Computed values

removal of CO from gaseous Mo(CO)4(PF3) to leave Mo(CO)3(PF3) / ωB97M-V//ωB97X-D3(BJ) (remark: not checked against measurements) / dissociation energy at 0 K: 1.54 eV
amorphous In-Ga-Zn-O (In:Ga:Zn = 2:1:3), O atom (neighbours In at 2.13 Å (which has 5 O), In at 2.16 Å (6 O), In at 2.20 Å (4 O), In at 2.32 Å (5 O); 3.13 Å from the defect) at an O vacancy (charge +1; the missing O was bonded to 3 In and 1 Zn; nearest metals Zn at 1.9 Å, In at 2.1 Å, In at 2.6 Å, In at 2.6 Å and In at 3.2 Å) / HSE06 on r2SCAN geometries (remark: not checked against measurements; a learned potential made the glass; it may ionize in a larger cell; this form is never the stable one in HSE06) / one-third of the trace of the ¹⁷O hyperfine tensor: -64.2 MHz / smallest-magnitude principal value of the ¹⁷O hyperfine tensor: -54.2 MHz / principal value of A(¹⁷O) with the second-largest magnitude: -54.4 MHz / ¹⁷O hyperfine coupling A_zz (largest-magnitude principal value): -84.0 MHz
gas-phase reaction ZnMe(NHiPr) → ZnHMe + HN=CMe2 / PBE0-D3(BJ) (remark: not checked against measurements) / enthalpy of reaction at 298 K: 100.3 kJ/mol / reaction entropy ΔS_r (298 K, 1 bar): 137 J/(mol K)
Mg-doped InP (F-43m, 6.1×10²⁰ cm⁻³, 3.12% of In sites substituted), periodic doping, neutral charge state, lattice vectors held at pristine r2SCAN+rVV10 values, SOC off / LAK on r2SCAN geometries (remark: not checked against measurements) / number of mobile holes per impurity atom: 1
dissociation of Ti(CH3CH(CH3)O)(NH2)* into Ti(NH2)* and CH3CH(CH3)O* on N/Ti-terminated TiN(100) / harmonic transition-state theory on r2SCAN+rVV10//rev-vdW-DF2 (remark: the same calculation in rev-vdW-DF2 missed its lab check on barriers; the saddle has no imaginary mode on a rigid slab) / log10 of the rate constant of the forward reaction in s⁻¹ at 200 °C: -10.9 / log10 of the rate constant of the forward reaction in s⁻¹ at 300 °C: -6.9 / log10 of the rate constant of the forward reaction in s⁻¹ at 400 °C: -4.0 / log10(k_rev/s⁻¹) at 300 °C, per site at unit coverages: 7.6
the 180° domain wall on (100) in polar orthorhombic (Pca21) HfO2, with the tetragonal pattern kept and the polar layers in register, at +1% biaxial strain across the polar axis / HSE06 on r2SCAN+rVV10 geometries (remark: not checked against measurements) / domain wall energy: 190.7 mJ/m² / energy barrier for collective wall migration by one step (O remains in its cation tetrahedron): 127.5 mJ/m²
otherwise H-covered Si(001)-2×1, reaction SiH3* → SiH* + H2(g) (elimination from an adsorbed fragment; the group's H leaves with one of its own H atoms) at the two atoms of one dimer (Ge-SiH3 and Ge-H), 2.36 nm² cell / transition-state theory on ωB97M-V//r2SCAN+rVV10 (remark: not checked against measurements) / log₁₀ of the first-order rate constant for barrier crossing at 400 °C, in s⁻¹: -3.2 / log₁₀ of the first-order rate constant for barrier crossing at 600 °C, in s⁻¹: 0.6 / log₁₀ of the first-order rate constant for barrier crossing at 800 °C, in s⁻¹: 3.0 / log₁₀ of the first-order rate constant for barrier crossing at 1000 °C, in s⁻¹: 4.7
Al-terminated RuAl(100) slab with B substituted at one Al site 2.8 Å below the surface / RPBE on rescaled rev-vdW-DF2 geometries (remark: the same calculation in rev-vdW-DF2 missed its lab check on pure metals) / substitutional impurity formation energy (μ_B set by gaseous BH3 minus 3/2 H2, μ_Al by bulk solid Al): 1.55 eV / energy of the impurity at this site relative to the same kind of site 5.8 Å deep (negative means more stable here): 0.27 eV
aqueous conversion of [Ga(C3H10N2)(H2O)4]³⁺ (octahedral, singlet, ligand bound by 2 amine N) to [Ga(C3H11N2)(OH)(H2O)4]³⁺ (octahedral, singlet, ligand bound by 1 amine N, protonated at amine N), balanced by liquid water; ligand, in any protonation state: 1,3-diaminopropane / ωB97M-V/SMD//B3LYP-D4 with no outer waters (remark: not checked against measurements) / standard Gibbs energy change at 25 °C: 8.7 kJ/mol
a-Ga-Zn-O (cation ratio Ga:Zn = 5:1), Ga atom (neighbours O at 1.89, 1.91, 1.94, 2.00 and 2.04 Å; nearest metal Zn at 2.99 Å; 4.45 Å from the defect) at an O vacancy (charge +1; the missing O was bonded to 2 Ga and 1 Zn; nearest metals Ga at 1.6 Å, Zn at 2.0 Å, Ga at 2.5 Å, Ga at 2.8 Å and Ga at 3.2 Å) / HSE06 on r2SCAN geometries (remark: not checked against measurements; a learned potential made the glass; this method's Ga and In couplings were 30 to 70% too small in two measured radicals; the isotropic part lacks core polarization; this form is never the stable one in HSE06) / ⁶⁹Ga Fermi-contact hyperfine constant: 103 MHz / ⁶⁹Ga hyperfine tensor eigenvalue closest to zero: 101 MHz / ⁶⁹Ga HFC tensor principal value of intermediate magnitude: 101 MHz / ⁶⁹Ga hyperfine tensor eigenvalue of greatest magnitude: 109 MHz
substitutional N at the O site in a-InGaZnO with In:Ga:Zn = 3:1:2, O site, original bond lengths Ga–O 1.85 Å, Zn–O 2.02 and 2.05 Å, In–O 2.11 Å / DD-PBE0 (remark: a learned potential made the glass; not checked against measurements, and a related check on crystals missed; one site in one model) / ΔE_rxn of O vacancy filling (½N2 reference, charge 0 → -1, E_F = E_C, negative when favored): 0.70 eV / ΔE_rxn of O vacancy filling (½N2 reference, charge +2 → -1, E_F = E_C, negative when favored): 0.64 eV
β-gallia [C2/m], C interstitial (C_i), charge +3, spin 1/2, about Cs symmetry, nucleus: Ga with 6 O at 1.87 to 2.16 Å, 2.56 Å from the atom with the most spin / DD-PBE0 on HSE06 geometries (remark: this charge is never the stable one; the sign means little, as η is near 1) / ⁶⁹Ga quadrupolar coupling constant C_Q: 22.2 MHz
isolated Cr⁰–As⁰ atom pair, lowest-lying state found, measured from the free-atom dissociation limit / scalar-relativistic PBE0 (remark: not checked against measurements) / pair potential V(r) at r = 2 Å: -1.083 eV / pair potential V(r) at r = 2.2 Å: -1.727 eV
isomerization of cyclic CCHCHCHCH(ads) to CHCHCHCCH(ads) over Hf/N-terminated HfN (100) / r2SCAN+rVV10//rev-vdW-DF2 (remark: the same calculation in rev-vdW-DF2 missed its lab check; the program warned about an electronic state) / activation energy from the adsorbed reactant: 1.88 eV
Ge–O bond breaking by HCl(aq) in the oxide of SiGe modeled as a Ge(OH)3-OSiH3 cluster, 3 more waters included explicitly, 1 mol dm⁻³ etchant with its components already associated, proceeds associatively / ωB97M-V/SMD//B3LYP-D4 (remark: this method missed its lab check) / Gibbs energy change ΔG for forming the prereaction complex from the separated reactants at 25 °C: 13.3 kJ/mol / free energy of the Ge–Cl bond-forming transition state TS1 relative to the isolated reactants at 25 °C: 27.3 kJ/mol / Gibbs free energy of the first intermediate (adduct) relative to the separated reactants at 25 °C: 20.7 kJ/mol / ΔG‡ of TS2 (2 H transfers) measured from the separated reactants at 25 °C: 28.9 kJ/mol / relative Gibbs energy of the adduct INT2 (25 °C, separated reactants as zero): 28.1 kJ/mol / Gibbs free energy change from the isolated reactants to transition state 3 (germanium–oxygen bond scission) at 25 °C: 30.3 kJ/mol
a-Si3N4 surface bearing 4.3 NH2 groups and 4.3 NH groups per nm², trichloro(cyclopentadienyl)hafnium adsorbed on a full inhibitor layer of acetylacetone (enol) (bound by Hacac + NH2* → C5H7O2* + NH3; 3.4 per nm²), less one molecule per cell,, lateral cell area 1.16 nm², under 10 Pa of gas / transition-state theory on r2SCAN+rVV10 (remark: not checked against measurements; one patch of a glass that a learned potential made; the slab has a lower form; with estimated vibrations) / base-10 logarithm of the equilibrium fractional coverage of the intact adsorbate at 250 °C, without reactions: -6.8